[GGA-PBE] tetragonal GeSc2Se2Te2 [I-4m2]: ΔE_f = -0.95 eV atom⁻¹
[SevenNet-l3i5 (machine-learned potential)] hexagonal Cd3SeTe2 [P63mc]: ΔE_f = -0.51 eV atom⁻¹